First-principles data

the reaction Ni(Me-amd)2(g) + H2(g) → Ni(s) + 2 HMe-amd(g) (HMe-amd: N,N'-dimethylacetamidine, Me-amd: N,N'-dimethylacetamidinate) was studied in r2SCAN+rVV10//rev-vdW-DF2 (remark: this method missed its lab check, putting depositions too far uphill), where its ΔE_rxn (electronic) equals -1.40 eV, its reaction free energy at 200 °C with each gas at 1 bar equals -1.32 eV, its reaction free energy at 300 °C with each gas at 1 bar equals -1.35 eV and its reaction free energy at 400 °C with each gas at 1 bar equals -1.37 eV. the reaction 3 Ir(CH2CHCH2)3(g) + SiH2Cl2(g) → Ir3Si(s) + 9/2 CH3CHCH2(g) + 9/2 CH2CCH2(g) + 2 HCl(g) was studied in r2SCAN+rVV10//rev-vdW-DF2 (remark: this method missed its lab check, putting depositions too far uphill), where its ΔE_rxn (electronic) equals 2.09 eV, its reaction free energy at 200 °C with each gas at 1 bar equals -4.34 eV, its reaction free energy at 300 °C with each gas at 1 bar equals -5.57 eV and its reaction free energy at 400 °C with each gas at 1 bar equals -6.79 eV. Within optB88-vdW//rev-vdW-DF2, the reaction Ir(acac)(CO)2(g) + 9/2 CH3OH(g) → Ir(s) + 4 CH3CHO(g) + 7/2 HCHO(g) + H2O(g) (acac: acetylacetonate) (remark: this method missed its lab check, putting depositions too far uphill) is found to have a ΔE_rxn (electronic) of 3.38 eV, a reaction free energy at 200 °C with each gas at 1 bar of 0.54 eV, a reaction free energy at 300 °C with each gas at 1 bar of 0.07 eV and a reaction free energy at 400 °C with each gas at 1 bar of -0.41 eV. the reaction MoO2Br2(g) + 3/8 (CH3)2NNH2(g) → Mo(s) + 3/4 CO2(g) + 3/8 N2(g) + 2 HBr(g) + 1/2 H2O(g) was studied in rev-vdW-DF2 (remark: this method missed its lab check, putting depositions too far uphill), where its ΔE_rxn (electronic) equals 1.48 eV, its reaction free energy at 200 °C with each gas at 1 bar equals -0.15 eV, its reaction free energy at 300 °C with each gas at 1 bar equals -0.45 eV and its reaction free energy at 400 °C with each gas at 1 bar equals -0.74 eV. the reaction Ta(CH3O)5(g) + Si2H6(g) → TaSi2(s) + 5 CO(g) + 21/2 H2(g) was studied in optB88-vdW//rev-vdW-DF2 (remark: this method missed its lab check, putting depositions too far uphill), where its ΔE_rxn (electronic) equals 10.16 eV, its reaction free energy at 200 °C with each gas at 1 bar equals 0.16 eV, its reaction free energy at 300 °C with each gas at 1 bar equals -1.51 eV and its reaction free energy at 400 °C with each gas at 1 bar equals -3.19 eV. Within RPBE//rev-vdW-DF2, the reaction MoOCl4(g) + 5 SiH4(g) → MoSi2(s) + 2 SiCl2(g) + SiO(g) + 10 H2(g) (remark: this method missed its lab check, putting depositions too far uphill) is found to have a ΔE_rxn (electronic) of 0.47 eV, a reaction free energy at 200 °C with each gas at 1 bar of -3.92 eV, a reaction free energy at 300 °C with each gas at 1 bar of -4.74 eV and a reaction free energy at 400 °C with each gas at 1 bar of -5.59 eV. Within r2SCAN+rVV10//rev-vdW-DF2, the reaction 1/2 [Cu(iPr-amd)]2(g) + 2 Al(C2H5)3(g) → CuAl(s) + Al(iPr-amd)(C2H5)2(g) + 4 C2H4(g) + 2 H2(g) (iPr-amd: N,N'-diisopropylacetamidinate) (remark: this method missed its lab check, putting depositions too far uphill) is found to have a ΔE_rxn (electronic) of 1.20 eV, a reaction free energy at 200 °C with each gas at 1 bar of -2.07 eV, a reaction free energy at 300 °C with each gas at 1 bar of -2.64 eV and a reaction free energy at 400 °C with each gas at 1 bar of -3.21 eV. Within optB88-vdW//rev-vdW-DF2, the reaction NiCp(NO)(g) + 2/3 Si3H8(g) → NiSi2(s) + CpH(g) + 13/6 H2(g) + NO(g) (remark: this method missed its lab check, putting depositions too far uphill) is found to have a ΔE_rxn (electronic) of -0.30 eV, a reaction free energy at 200 °C with each gas at 1 bar of -1.72 eV, a reaction free energy at 300 °C with each gas at 1 bar of -1.99 eV and a reaction free energy at 400 °C with each gas at 1 bar of -2.26 eV. Within r2SCAN+rVV10//rev-vdW-DF2, the reaction Co(Me-amd)2(g) + 6 SiH2Cl2(g) → CoSi2(s) + 2 CH3NC(CH3)NCH2(g) + 4 SiHCl3(g) + 5 H2(g) (Me-amd: N,N'-dimethylacetamidinate) (remark: this method missed its lab check, putting depositions too far uphill) is found to have a ΔE_rxn (electronic) of 0.21 eV, a reaction free energy at 200 °C with each gas at 1 bar of -2.16 eV, a reaction free energy at 300 °C with each gas at 1 bar of -2.55 eV and a reaction free energy at 400 °C with each gas at 1 bar of -2.96 eV. Within optB88-vdW//rev-vdW-DF2, the reaction Rh(MeCp)(chd)(g) → Rh(s) + chd(g) + cyclo[C(CH2)CHCHCHCH](g) + 1/2 H2(g) (chd: 1,3-cyclohexadiene) (remark: this method missed its lab check, putting depositions too far uphill) is found to have a ΔE_rxn (electronic) of 1.17 eV, a reaction free energy at 200 °C with each gas at 1 bar of -0.15 eV, a reaction free energy at 300 °C with each gas at 1 bar of -0.39 eV and a reaction free energy at 400 °C with each gas at 1 bar of -0.62 eV. the reaction Ti(CH3CH(CH3)O)4(g) + 2 SiCl4(g) + 2 H2(g) → TiSi2(s) + 4 CH3C(CH3)O(g) + 8 HCl(g) was studied in RPBE//rev-vdW-DF2 (remark: this method missed its lab check, putting depositions too far uphill), where its ΔE_rxn (electronic) equals 9.89 eV, its reaction free energy at 200 °C with each gas at 1 bar equals 3.85 eV, its reaction free energy at 300 °C with each gas at 1 bar equals 2.74 eV and its reaction free energy at 400 °C with each gas at 1 bar equals 1.63 eV. the reaction Ru(acac)3(g) + 24 O3(g) → Ru(s) + 15 CO2(g) + 21/2 H2(g) + 24 O2(g) (acac: acetylacetonate) was studied in rev-vdW-DF2 (remark: this method missed its lab check, putting depositions too far uphill), where its ΔE_rxn (electronic) equals -77.02 eV, its reaction free energy at 200 °C with each gas at 1 bar equals -94.39 eV, its reaction free energy at 300 °C with each gas at 1 bar equals -97.67 eV and its reaction free energy at 400 °C with each gas at 1 bar equals -100.91 eV. Within optB88-vdW//rev-vdW-DF2, the reaction 2 RuAl(s) + Ru(dmbd)(CO)3(g) → Al2O3(s) + 3 Ru(s) + 13/2 C(s) + 5/2 CH4(g) (dmbd: 2,3-dimethylbutadiene) (remark: this method missed its lab check, putting depositions too far uphill) is found to have a ΔE_rxn (electronic) of -11.53 eV, a reaction free energy at 200 °C with each gas at 1 bar of -11.64 eV, a reaction free energy at 300 °C with each gas at 1 bar of -11.64 eV and a reaction free energy at 400 °C with each gas at 1 bar of -11.63 eV. the reaction 2 CoCp2(g) + 5/2 [Al(N(CH3)2)3]2(g) + 5/2 H2(g) → Co2Al5(s) + 15 CH3NCH2(g) + 10 C2H4(g) was studied in rev-vdW-DF2 (remark: this method missed its lab check, putting depositions too far uphill), where its ΔE_rxn (electronic) equals 22.01 eV, its reaction free energy at 200 °C with each gas at 1 bar equals 5.55 eV, its reaction free energy at 300 °C with each gas at 1 bar equals 2.41 eV and its reaction free energy at 400 °C with each gas at 1 bar equals -0.70 eV. the reaction 3 Ir(EtCp)(cod)(g) + 10 SiH3Cl(g) → Ir3Si5(s) + 3 cyclo[C(CHCH3)CHCHCHCH](g) + 3 CHCCCH(g) + 5 SiCl2(g) + 6 C2H2(g) + 51/2 H2(g) (cod: 1,5-cyclooctadiene) was studied in optB88-vdW//rev-vdW-DF2 (remark: this method missed its lab check, putting depositions too far uphill), where its ΔE_rxn (electronic) equals 32.67 eV, its reaction free energy at 200 °C with each gas at 1 bar equals 8.39 eV, its reaction free energy at 300 °C with each gas at 1 bar equals 4.16 eV and its reaction free energy at 400 °C with each gas at 1 bar equals -0.14 eV. Within RPBE//rev-vdW-DF2, the reaction 3 Al(CH3CH(CH2)CH3)3(g) + TaCp(CO)4(g) → Al3Ta(s) + CpH(g) + 4 CH3CH(CH3)CH3(g) + 5 CH3C(CH2)CH3(g) + 4 CO(g) (remark: this method missed its lab check, putting depositions too far uphill) is found to have a ΔE_rxn (electronic) of 1.02 eV, a reaction free energy at 200 °C with each gas at 1 bar of -6.54 eV, a reaction free energy at 300 °C with each gas at 1 bar of -8.00 eV and a reaction free energy at 400 °C with each gas at 1 bar of -9.44 eV.